Within DFT-r2SCAN, Li_Pt at the ISF on the (111) plane in platinum (Pt) (Fm-3m) (remark: this method missed its lab check) is found to have a Δγ per 1% of sites (dilute random solution estimate) of -4.8 mJ/m².